DFT results

When Nb4CuGaC2 in P-6m2, No. 187 is calculated with HSE06 (remark: doubtful: it includes the strain energy of another functional's geometry), the formation energy is -0.50 eV per atom. When Sc2Si in Cmcm, No. 63 is calculated with HSE03+SOC, the theoretical band gap is 0.00 eV.